- transition state of the gas-phase ligand exchange W((CH3)3CN)2(N(CH3)2)2 + AlH3 → WH((CH3)3CN)2(N(CH3)2) + AlH2(N(CH3)2), spin multiplicity 1, reaction step 2/2: ωB97X-V W–N distance (bond broken in the reaction) 2.26 Å, Mayer bond order (MBO) of the W–N bond cleaved during the reaction 0.46, Al–H distance (bond broken in the reaction) 2.09 Å, Mayer bond order (MBO) of the Al–H bond cleaved during the reaction 0.20, tungsten–hydrogen distance for the bond that the reaction forms 1.82 Å, Mayer bond order of the new W–H bond made by the reaction 0.77
- gas-phase conversion of W(NH2)2Br3 to W(NH2)3Br2 via protonolysis by NH3 with release of HBr: ωB97X-D3(BJ) W-N bond length in the first product (bond formed by the reaction) 1.94 Å, BO_Mayer(W–N) of the new bond in product 1 1.28, charge on W in the first product from Hirshfeld population analysis 0.57 e, d(H–Br) of the new bond in the second product 1.42 Å, MBO(H–Br) for the new bond in the second product 0.99